Simulation summary

* Y3Cu2In3(10-10) slab (P-62m), 6.5 Å slab: hybrid DFT (HSE06) (remark: doubtful: it includes the strain energy of another functional's geometry) specific surface energy 1.37 J m-2
* Nb2C (niobium hemicarbide) (P-3m1), (10-10) surface, 10.8 Å slab: DFT (r2SCAN) work function φ 3.23 eV
* IrRh6Zn (P4/mmm), neutral point defect Va_Ir, 32-atom host supercell: MS2 DOS within ~0.4 eV of E_F 1.043 states/eV per atom
* monoclinic germanium(IV) oxide(0 0 1) slab (P2_1/c), 4.4 Å slab: DFT-PBEsol conduction band minimum below the vacuum level 5.45 eV
* ZrSeS (Imma): r2SCANh (remark: doubtful: it includes the strain energy of another functional's geometry) formation energy referenced to the Fd-3m phases of ZrS2 and ZrSe2 1.740 meV atom⁻¹
* Fe6CoNi (R-3m), neutral point defect Ni_Fe (next to 3 Co, 4 Fe and 1 Ni), 32-atom host supercell: DFT-PBEsol DOS within ~0.4 eV of E_F 0.978 states/eV per atom, spin polarization around the Fermi energy -30.52 %, total magnetic moment per cell 68.28 μB, largest atomic spin magnetic moment 2.648 μB
* MgCd2Zn3O6 (Pm), point defect Hg_Cd (site 1 of 2), 1/4 substitution: DFT (r2SCAN) substitution energy E_sub 1.89 eV
* Cs2RbI3(1 0 0) slab (Immm), 8.0 Å slab: HSE12s calculated E_g^dir 4.072 eV
* Fe6Co2N, (101) film, about 8 Å thick (on the ordered crystal's own axes): hybrid DFT (HSE06) work function φ 4.68 eV
* Cs2RuCl6 (Fm-3m), (110) surface, 3.6 Å film: hybrid DFT (HSE06) calculated band gap 1.87 eV
* PtPd2Ni4 (R3m), (11-20) surface, 5.3 Å film: DFT-PBEsol work function φ 4.87 eV
* CsGaSe2(0 0 1) slab (C2/c), 11.3 Å slab: HISS calculated E_g^dir 3.658 eV
* MoIr3O8 (R-3), neutral point defect Va_O (next to 2 Ir and 1 Mo), 24-atom host supercell: DFT-PBEsol DOS within ~0.4 eV of E_F 0.409 states/eV per atom
* Sc4CoZnGa2 (R-3m), neutral point defect Co_Zn, 32-atom host supercell, chemical potentials taken from the elemental phases: r2SCAN+rVV10 E_f 0.21 eV
* MgHg2SeTe2(0 1 0) slab (Cm), 9.0 Å slab: PBEsol+D3 (remark: doubtful: it includes the strain energy of another functional's geometry) specific surface energy 0.40 J m-2
* NaAg2Cl3 (I4/mmm), (100) surface, 7.8 Å film: hybrid DFT (HSE06) specific surface energy 0.27 J m-2
* AgInTe2 (silver indium ditelluride) (I-42d), point defect Bi_In, 1/10 substitution: DFT (LDA) (remark: doubtful: it includes the strain energy of another functional's geometry) substitution energy E_sub 1.11 eV
* cubic Rb2TiF6 (Fm-3m), neutral Ti interstitial, 36-atom cell, from the pure elements: r2SCAN+D3(BJ)-ATM (remark: doubtful: the run may have ended in a false, metastable or unconverged electronic or spin state) E_f 0.23 eV
* InGaNAs(0 1 0) slab (Cm), 7.4 Å slab: DFT (r2SCAN) specific surface energy 0.30 J m-2
* pyrite-type palladium dinitride (Pa-3): hybrid DFT (HSE06) (remark: doubtful: the k-points may have missed a band edge, or a crossing of bands) calculated largest E_g near the Fermi energy 0.731 eV, calculated E_gap (HOMO-LUMO) 0.731 eV
* Ba2RhNi2(10-10) slab (R-3m), 3.7 Å slab: optB86b-vdW (remark: doubtful: it includes the strain energy of another functional's geometry) specific surface energy 0.77 J m-2
* Ba8Bi5Se (I-4), neutral point defect He_i, 28-atom host supercell, chemical potentials taken from the elemental phases: DFT (r2SCAN) E_f 0.52 eV
* AgInGeO4 (I-4), neutral point defect O_i, 28-atom host supercell: DFT (r2SCAN) maximum host-atom displacement 0.999 Å
* HfRh2Ga (P4/mmm): vdW-DF-cx DOS within ~0.4 eV of E_F 0.492 states/eV per atom
* Hf6TiC7 (R-3m), neutral point defect Va_Hf (site 3 of 3), 42-atom host supercell, chemical potentials taken from the elemental phases: PET-OMat-S (machine-learned potential) E_f 9.16 eV
* PrSF (P4/nmm), point defect O_F, 12.5% O doping: DFT-PBEsol total magnetic moment per cell 15 μB, largest atomic spin magnetic moment 1.848 μB
* Ba3Ti2PbO9 (Amm2), neutral point defect Va_Ba (site 1 of 2), 30-atom host supercell, chemical potentials taken from the elemental phases: DFT (r2SCAN) (remark: doubtful) E_f 9.72 eV
* gersdorffite-Pca21 (nickel arsenide sulfide), (1 0 0) surface, 8.4 Å slab: hybrid DFT (HSE06) work function φ 5.11 eV
* Pb2SeTe (I41/amd), neutral Se vacancy, 32-atom cell, from the pure elements: DFT-PBEsol (remark: doubtful) E_f 2.32 eV
* GdYPd6In (P3m1): DFT-PBEsol bulk modulus B_0 124 GPa
* Sr2AuIn6 (P-3): hybrid DFT (HSE06) DOS within ~0.4 eV of E_F 0.409 states/eV per atom
* AuAg5In2 (Pbam), point defect Cd_Ag (site 3 of 3), 1/20 substitution: hybrid DFT (HSE06) (remark: doubtful: it includes the strain energy of another functional's geometry) substitution energy E_sub 0.03 eV